Computed values

formula  symmetry  case  method  result
Sn₂Sb₂O₅  C222₁  -  r2SCAN  ρ 6.40 g/cm^3; energy above the lowest-energy combination of other phases 45 meV atom⁻¹; energy of cohesion 4.33 eV/atom; density of states at the Fermi energy 0.02 per eV per atom
LaMg₃AlN₄  P4₂/m  spin polarization neglected  r2SCAN  ρ 4.23 g/cm^3; energy of cohesion 4.73 eV/atom
BiGeNbSe6  P-1  -  r2SCAN+rVV10  ρ 6.01 g/cm^3; energy above the lowest-energy combination of other phases 36 meV atom⁻¹; energy of cohesion 3.82 eV/atom
LiCoF₄  I4₁md  -  r2SCAN+U  ρ 3.74 g/cm^3; energy above the lowest-energy combination of other phases 22 meV atom⁻¹